Calculations on monoclinic YbKSiS$_4$ (P2$_1$) with PBE+D3 yield a formation energy of -1.33 eV per atom.